Calculations on tetragonal AlMg2Ru2 (I4/mmm) with r2SCAN, for the best-conducting or the mean polarisation (remark: above a zero of ε1 at 3.07 eV that is too damped to count) yield a lowest plasmon energy ħω_p (highest-conductivity or averaged polarization) of 18.62 eV.

Calculations on orthorhombic BaCrSe2 (Cmcm) with r²SCAN yield a m*_DOS,e of 1.18 m0, a m*_e along the lightest axis of 0.69 m0, a maximum directional electron effective mass of 0.87 m0, an energy separation to the next conduction band at the CBM of 0.54 eV, a DOS effective mass m_d* for holes of 8.87 m0 and a smallest principal effective mass of holes of 1.25 m0.